First-principles data

DFT (PBEsol) gives SnAg2Ga [#225] (P = 12 GPa) a density of electronic states g(E) within roughly 0.2 eV on either side of the Fermi level of 0.399 states/eV per atom and an average vF of 12.00 10⁵ m/s.
GW (G0W0@LDA) predicts that WZ AlAs (+1.5% (0001) biaxial strain) has a calculated E_gap of 2.00 eV. In the lab, unstrained AlAs (F-43m) shows a band gap of 2.16 eV (approximate).